| crystal | symmetry | system | theory | remark | result | measured |
|---|---|---|---|---|---|---|
| ZnNi$_{2}$ZrO$_{5}$ | C2, no. 5 | - | r²SCAN+U | - | energy of formation -2.03 eV/atom | - |
| Re$_{2}$RuP$_{3}$ | Pnma, no. 62 | - | r²SCAN+rVV10 | - | net moment 0.00 μB/atom | - |
| Sn3S4 | C2/m | - | r²SCAN+rVV10 | - | energy of formation -0.43 eV/atom | - |
| AuTaO4 | I212121 | - | r2SCAN meta-GGA | - | density 9.18 g/cm³; energy above competing phases 147 meV/atom; cohesive energy 5.51 eV/atom | - |
| Rb$_{2}$SnO$_{3}$ (rubidium stannate) | Cmcm, no. 63 | (110) slab | r2SCAN meta-GGA | - | ionization energy 3.24 eV | - |
| CuZnV$_{2}$O$_{6}$ | C2/c, no. 15 | - | r²SCAN+U | the magnetic order is undecided | net moment 0.10 μB/atom | - |
| WBeB | P$\bar{6}$m2, no. 187 | - | r2SCAN meta-GGA | - | shear modulus 224.6 GPa; Young's modulus 534 GPa | - |
| FeRhAl$_{2}$ | P4/mmm, no. 123 | - | r2SCAN meta-GGA | - | volume 12.9 Å³/atom | - |
| CaIn$_{2}$TiO$_{6}$ | R3, no. 146 | - | r2SCAN meta-GGA | - | net moment 0.00 μB/atom | - |
| NbMnSb | F$\bar{4}$3m, no. 216 | - | r2SCAN meta-GGA | - | density 7.96 g/cm³; energy above competing phases 121 meV/atom; cohesive energy 4.22 eV/atom; states at Fermi level 0.34 per eV per atom | - |
| MnPdPt | P4/mmm, no. 123 | - | r2SCAN meta-GGA | - | energy of formation -0.53 eV/atom | - |
| Cu$_{2}$SnTaTe$_{5}$ | P6$_{3}$mc, no. 186 | - | r²SCAN+rVV10 | - | energy of formation -0.17 eV/atom | - |
| K$_{4}$(S$_{2}$)(CO$_{3}$) | P$\bar{6}$m2, no. 187 | - | HSE06 hybrid DFT | - | calculated band gap 3.43 eV | - |
| FeTiO$_{3}$F | P2$_{1}$, no. 4 | - | r²SCAN+U | - | volume 10.8 Å³/atom | - |
| BiInNbTe$_{5}$ | P3, no. 143 | - | r²SCAN+rVV10 | the magnetic order is undecided | net moment 0.05 μB/atom | - |
| InRuO$_{3}$ | P31c, no. 159 | - | r²SCAN+rVV10 | - | volume 11.6 Å³/atom | - |
| NiAl6 | P2/m | no spin | r2SCAN meta-GGA | - | energy of formation -0.17 eV/atom | - |
| In$_{2}$GeSe$_{4}$ (100) | C2/m, no. 12 | - | r²SCAN+rVV10 | - | surface energy 0.26 J/m2 | - |
| Cu$_{3}$AsS$_{4}$ | I$\bar{4}$2m, no. 121 | - | r2SCAN meta-GGA | - | shear modulus 36 GPa; Young's modulus 94 GPa | Cu3AsS4 (phase not stated): shear modulus = 47.5 GPa (298 K, ultrasound), Young's modulus = 132 GPa (298 K) |
| SrTiO$_{2}$ | P4/mmm, no. 123 | - | r²SCAN+U | - | calculated band gap 0.00 eV | - |
| Li$_{9}$Ca$_{2}$AlNF$_{13}$ | I4/mmm, no. 139 | - | HSE06 hybrid DFT | - | calculated band gap 4.10 eV | - |
| Rb$_{3}$Zr$_{2}$Cl$_{9}$ | P6$_{3}$/mmc, no. 194 | - | HSEsol | - | calculated least direct gap 1.70 eV; calculated band gap with spin-orbit coupling 1.52 eV; density 3.13 g/cm³; energy above competing phases 17 meV/atom | - |
| LiHgIn$_{3}$Bi$_{4}$ | P$\bar{4}$3m, no. 215 | - | r²SCAN+rVV10 | - | bulk modulus 37 GPa | - |
| Sn$_{2}$O | C222, no. 21 | - | r²SCAN+rVV10 | - | net moment 0.00 μB/atom | - |